## GaN with SiO2 films on its polar faces, interstitial H (charge +1; 3.4 Å into the amorphous SiO2 from the interface at the N face (000-1) of GaN; nearest its centre are H at 0.0 Å, O at 1.0 Å and Si at 2.3 Å) in a stack
PBEsol on HSE06 geometries results
remark: atoms' shifts narrowly missed their lab check; one small model of the interface
initial-state Si 2p XPS shift produced by the defect at a single atomic site 3.8 Å from its center: 0.53 eV
initial-state O 1s XPS shift produced by the defect at a single atomic site 3.8 Å from its center: 0.51 eV

## amorphous oxide with a metal composition of In:Ga:Zn = 5:1:6, O atom (bonded to 4 Zn at 1.89 to 2.04 Å), defect-free, quenched sample 7
LAK on r2SCAN geometries results
remark: such values missed their lab check; a learned potential made the glass
electric quadrupole coupling constant C_Q of the O-17 nucleus: 1.62 MHz

## fifth transition state in the aqueous cleavage of the Hf-O bond of Hf(OH)3-OHf(OH)3 (a cluster model of HfO2) by H3PO4, no further explicit waters, etchant at 1 mol/L, a path on which the metal first binds the new group; at this point: Hf-O breaks
ωB97M-V/SMD//B3LYP-D4 results
Hf–O(leaving group) Wiberg bond index: 0.07
q_IAO(central Hf): 1.79 e
IAO-derived partial atomic charge on the O being displaced: -0.81 e

## single WSe2 sheet, one impact of a neutral 25 eV Ar atom, incident along the normal, aimed at a point 0.1 Å from the highest W atom, on a line that passes 1.84 Å from Se at the top and 1.87 Å from Se at the top, slab at 0 K, depths below the host's highest atom, negative above it
r2SCAN molecular dynamics results
remark: one trajectory, not a mean
E_kin of the slab at 45.4 fs: 8.64 eV
E_kin of the slab at 63.8 fs: 7.83 eV
E_kin of the slab at 77 fs: 5.91 eV
E_kin of the slab at 89.3 fs: 5.29 eV
E_kin of the slab at 101.4 fs: 5.28 eV
E_kin of the slab at 113.5 fs: 5.39 eV